Calculated properties

We ran r2SCAN ΔSCF on r2SCAN+rVV10 geometries on a surface Zn atom (bonded to 4 O, and to Cl of the adsorbate; 1.2 Å below the adsorbate-free surface's top heavy atom) beside reacted TaCl5 (split into Cl4Ta (on O and Zn) and Cl (on Zn)) on hydroxylated wurtzite ZnO(0001) (5.6 bridging OH/nm²) (θ = 0.92 nm⁻²) (remark: its lab check passed, but had no case like this; the slab has an unscreened polarization field; the slab's own field lowers the top's lines by roughly 0.2 eV against the substrate's; other products may be lower) and found that its ΔBE(Zn 2p3/2) vs. the substrate peak is 0.29 eV and its Zn 2p3/2 CLS in the initial-state approximation, relative to the substrate peak is 0.02 eV.